First-principles data

r²SCAN gives PrRh2Si2 (space group I4/mmm) a N(EF) of 0.51 per eV per atom.
r²SCAN predicts that Ti2AgAl3 (space group R-3m) has a N(EF) of 0.40 per eV per atom.
r²SCAN predicts that Hf6C4P (space group Cmcm) has a N(EF) of 0.17 per eV per atom.
r²SCAN gives NiIr3 (space group Pmmm) a N(EF) of 0.89 per eV per atom.
r²SCAN gives NiPd5Ga2 (space group Pbam) a N(EF) of 0.48 per eV per atom.
r2SCAN+rVV10 predicts that FrPdTe (space group C2/m) has a N(EF) of 0.30 per eV per atom.
r²SCAN predicts that La2Ni2In3 (space group C2/m) has a N(EF) of 0.70 per eV per atom.
r²SCAN gives AgAu3Zn4 (space group R-3m) a N(EF) of 0.24 per eV per atom.